DFT results

## missing O atom near the interface of amorphous Y2O3 with amorphous SiO2, a-Y2O3 side, 1.7 Å from interface 1, site with 4 Y nearest neighbors
HSE06 results
remark: one site in one model; a metastable level; this method missed its lab check
defect level (+1/0) above E_V of a-Y2O3: 3.88 eV
separation between the amorphous Y2O3 conduction-band edge and the +1/0 trap level, E_C − E_t: 1.27 eV
defect level (+1/0) above E_V of a-SiO2: 5.36 eV
separation between the amorphous SiO2 conduction-band edge and the +1/0 trap level, E_C − E_t: 2.11 eV